Computed values

We ran ωB97X-D3(BJ) on gaseous GaMeI2 (name: diiodo(methyl)gallium) and found that its Ga–C separation is 1.949 Å, its Ga–I distance (center to ligand) is 2.460 Å, its smallest ∠(C–Ga–I) is 122 deg, its largest angle subtended at Ga by C and I is 123 deg and its angle between two Ga–I bonds is 115 deg.